Computed values

CoKCsO$_3$ (Aem2, orthorhombic) by r2SCAN+U => net magnetic moment 0.00 μB/atom
IrLiS$_2$ (R$\bar{3}$m, rhombohedral) by r2SCAN => density 6.78 g/cm³, energy above competing phases 63 meV/atom, cohesive energy 4.48 eV/atom
MgZrGe (P4/nmm) by r2SCAN => shear modulus 62 GPa, Young's modulus 154 GPa
MnSiB (Cmcm, orthorhombic) by PBE => net magnetic moment 0.00 μB/atom
MgCoO$_5$As (C2/c, monoclinic) by r2SCAN+U => volume 11.6 Å³/atom
alpha-Ga$_2$O$_3$ (R$\bar{3}$c, rhombohedral) by r2SCAN+rVV10 => net magnetic moment 0.00 μB/atom
Fe$_6$Sr$_5$O$_{18}$ (R3m, rhombohedral) by r2SCAN (remark: the magnetic order is undecided) => net magnetic moment 0.55 μB/atom
MgRbBr$_3$ (P4/mbm, tetragonal) by HSE06 under pressure (with r2SCAN's cells and pressures) => least direct HSE06 gap's slope with the logarithm of the volume -7.06 eV
Ni$_2$CoSc$_3$Sb$_3$ (Imm2, orthorhombic) by r2SCAN => density 6.68 g/cm³, cohesive energy 4.62 eV/atom, states at Fermi level 0.55 per eV per atom
AuLaGe (P6$_3$mc, hexagonal), compare: elements by LDA => calculated band gap in LDA 0.00 eV
MgMnTe2 (P-3m1) by r2SCAN+rVV10 => net magnetic moment 0.00 μB/atom
Bi$_2$Ba$_4$O (I4mm, tetragonal) by r2SCAN => shear modulus 19.5 GPa, Young's modulus 49 GPa